Calculated properties

HSE06 predicts that a Te substitutional on Cl (site 1 of 3) in CsAlCl$_{4}$ (caesium tetrachloroaluminate) (Pnma) (1 in 32) has a calculated largest energy gap near the Fermi level of 3.002 eV, a calculated HOMO-LUMO energy gap ΔE$_{HL}$ of 1.538 eV, a total spin moment per cell of 1 μ_B and a maximum atom-resolved spin moment of 0.463 μ_B.